According to rVV10, a sheet of TlHCl2 (space group P21/m) (1 layer) has a calculated Eg of 3.3 eV.

According to r2SCAN, a neutral Al vacancy (V_Al) in Ti7Al (space group Fm-3m) (32-atom supercell) has an avg. 1NN radial relaxation around the defect (+ outward, − inward) of 0.046 angstrom and a maximum atomic displacement in the host lattice of 0.046 angstrom.

At the r2SCAN level, the (010) surface of Ag2GeS3 (space group Imm2) (11.6 Å film) shows an electron affinity χ of 4.9 eV.

At the TASK level, the (001) surface of BaAg2HfSe4 (space group I222) (12.8 Å film) shows an electron affinity χ of 2.9 eV.

At the HSE06 level, a neutral Pb vacancy (V_Pb) (site 3 of 4) in ordered PbS0.5Se0.375Te0.125 (space group P-1) (32-atom supercell) shows a calculated max. energy gap near EF of 1.098 eV and a calculated gap between the highest occupied and lowest unoccupied levels of 0.000 eV.

At the PBEsol level, Au8In (space group C2/m) shows a mean Au–neighbor distance (12 nearest neighbors) of 2.908 angstrom.

At the PBEsol level, the CsCl-type DyCd(110) surface (film thickness 5.3 Å) shows a spin polarisation in the vicinity of the Fermi level of -74.41 % and a maximum local spin moment of 4.540 Bohr magnetons.

At the rVV10 level, ordered Sn0.5Ge0.5Se (space group P2_1/c) shows an effective mass of electrons of 0.26 m_e.